Computed values

Compound  Space group  Functional  Result
hexagonal Mg14CuSn  P-6m2, #187  r2SCAN  density of states at the Fermi energy including spin-orbit interaction 0.38 per eV per atom
cubic TaFe4Au  F-43m, #216  r2SCAN  density of states at the Fermi energy including spin-orbit interaction 1.02 per eV per atom
hexagonal Co2Ta9S6  P-62m, #189  r2SCAN  density of states at the Fermi energy including spin-orbit interaction 0.38 per eV per atom; spin-orbit-corrected cohesive energy E_coh 6.39 eV per atom
tetragonal Rh4In3Sn  I4/mmm, #139  r2SCAN  density of states at the Fermi energy including spin-orbit interaction 0.32 per eV per atom
tetragonal MgIr4Ga3  P4/mmm, #123  r2SCAN  density of states at the Fermi energy including spin-orbit interaction 0.14 per eV per atom
Pd6GaTe  P4/mmm  r2SCAN  density of states at the Fermi energy including spin-orbit interaction 0.48 per eV per atom
Cr2Pt9Zn  P4/mmm  r2SCAN  density of states at the Fermi energy including spin-orbit interaction 0.98 per eV per atom; spin-orbit-corrected cohesive energy E_coh 4.90 eV per atom
monoclinic BaAuGeTe3  P2_1/m, #11  r2SCAN+rVV10  density of states at the Fermi energy including spin-orbit interaction 0.55 per eV per atom